MgLaZn₂Ga [I4̄m2] by WC -> atomic volume 20.3 Å^3/atom
TiZn₂Al [P4/mmm] by HISS+SOC -> theoretical VBM–CBM gap 0.00 eV
BaRaCaTeO₆ [F4̄3m] by PBEsol -> atomic volume 15.0 Å^3/atom
Hf₂InC [R3m] by r²SCAN -> electronic DOS in a window of about ±0.2 eV centered on the Fermi energy 0.219 states/eV per atom, average band velocity magnitude at E_F 6.711 10⁵ m/s, direction-averaged Drude plasma frequency 3.973 eV, ω_p (basal plane) 4.765 eV, Drude plasma energy ħω_p along the c axis 1.398 eV, ρ_0λ averaged over transport directions 23.19 10⁻¹⁶ Ω m²
InGa3AsSb3 [Cm], at 3 GPa by r²SCAN -> softest optical mode frequency at q = 0 (negative if unstable) 43.28 cm^-1
Ni2B [I4/mcm] by PBEsol -> theoretical VBM–CBM gap 0.00 eV [observed: band gap = 0 eV (metallic, no gap)]
Ag2MgHgF6 [R-3] by rev-vdW-DF2 -> heat of formation -1.87 eV per atom
ZrTiSi [Fmmm] by PBEsol (remark: without LO-TO splitting) -> maximum zone-center phonon frequency (no LO-TO splitting) 384 cm^-1
AgInCl₃Br [P1] by r²SCAN -> atomic volume 31.7 Å^3/atom
ScRh₃ [Pm3̄m] by PET-OMAD-S (machine-learned potential) -> softest optical mode frequency at q = 0 (negative if unstable) 155.4 cm^-1
ZrRhNiIn [F4̄3m] by r²SCAN-L -> electronic DOS in a window of about ±0.2 eV centered on the Fermi energy 0.770 states/eV per atom, average band velocity magnitude at E_F 3.711 10⁵ m/s
NiSnIn [Imma] by TM -> electronic DOS in a window of about ±0.2 eV centered on the Fermi energy 0.465 states/eV per atom